DFT results

Formula & System & Theory & Remark & Result \\
\hline
interstitial O at the asymmetric 53° (12 -10 -2 3)/(-4 -6 10 13) grain boundary in hcp Ru & site at rank 153 of 161 in descending stability according to a machine-learned interatomic potential, solute atoms per area 0.77 nm⁻² & PBEsol + Landauer transport & the same calculation in r2SCAN missed its lab check on pure metals' clean boundaries & specific resistance added to the clean boundary's 0.054 fΩ m²; specific resistance 0.841 fΩ m²; mean electron reflection probability (incident from the (12 -10 -2 3) grain) 53.5 %; mean electron reflection probability (incident from the (-4 -6 10 13) grain) 60.5 %; Landauer conductance per area 0.6781 ×10¹⁵ S/m² \\
a free-standing (110) film of 8 cation layers cut from monoclinic (P21/c) HfO2 & with 3 × (O added as a peroxide) on each face per 38 Å² cell & r2SCAN+rVV10 & not checked against measurements & mean bond length of O bound to 3 cations (at the surface) 2.06 Å; mean Bader charge of O bound to 3 cations (at the surface) -1.27 e; mean bond length of peroxide O bound to 1 cation (at the surface) 2.04 Å; mean Bader charge of peroxide O bound to 1 cation (at the surface) -0.57 e; mean bond length of peroxide O bound to 2 cations (at the surface) 2.17 Å; mean Bader charge of peroxide O bound to 2 cations (at the surface) -0.65 e \\